Calculated properties

Q: What does r²SCANh+SOC give for Sc2TlInSe4 in P2/m, No. 10?
A: The energy of mixing from ScInSe2 and ScTlSe2 in the R-3m structure is 0.514 meV/atom.